Calculated properties

m-hafnium(IV) oxide, interstitial Mo atom (Mo<sub>i</sub>), M<sub>tot</sub> = 0 μ_B at q = +6, M<sub>tot</sub> = 1 μ_B at q = +5 by HISS (remark: an unsure charge correction; such values missed their lab check) => relaxation energy (charge +6, from the geometry of charge +5) 0.96 eV, Huang Rhys factor (charge +6, from the geometry of charge +5) 23, effective phonon energy (charge +6, along the +6/+5 configuration coordinate) 35 meV, relaxation energy (charge +5, from the geometry of charge +6) 1.01 eV, Huang Rhys factor (charge +5, from the geometry of charge +6) 24, effective phonon energy (charge +5, along the +6/+5 configuration coordinate) 35 meV
4H-SiC (P63mc), Mn on Si's site, on the hexagonal site of Si, net spin 2 μB at charge +1 and 3 μB at charge 0 by HSE06 (remark: such values missed their lab check) => relaxation energy (charge +1, from the geometry of charge 0) 0.36 eV, Huang Rhys factor (charge +1, from the geometry of charge 0) 5.2, effective phonon energy (charge +1, along the +1/0 configuration coordinate) 60 meV, relaxation energy (charge 0, from the geometry of charge +1) 0.40 eV, Huang Rhys factor (charge 0, from the geometry of charge +1) 5.6, effective phonon energy (charge 0, along the +1/0 configuration coordinate) 64 meV
diamond cubic elemental silicon (Fd-3m, no. 227), interstitial Mg atom (Mg<sub>i</sub>), M<sub>tot</sub> = 1 μ_B at q = +1, M<sub>tot</sub> = 0 μ_B at q = 0 by HSE06 (remark: depends on the cell's size; such values missed their lab check) => relaxation energy (charge +1, from the geometry of charge 0) 0.00 eV, Huang Rhys factor (charge +1, from the geometry of charge 0) 0.10, effective phonon energy (charge +1, along the +1/0 configuration coordinate) 33 meV, relaxation energy (charge 0, from the geometry of charge +1) 0.00 eV, Huang Rhys factor (charge 0, from the geometry of charge +1) 0.10, effective phonon energy (charge 0, along the +1/0 configuration coordinate) 32 meV
HfZrO4 (Pc), Ga on Hf's site, net spin 2 μB at charge +1 and 1 μB at charge 0, in a metastable form at charge +1 by r2SCAN (remark: the same atoms are lower as another defect; one charge would lose its carrier to a band; from an extrapolated curve; such values missed their lab check) => relaxation energy (charge +1, from the geometry of charge 0) 0.57 eV, Huang Rhys factor (charge +1, from the geometry of charge 0) 19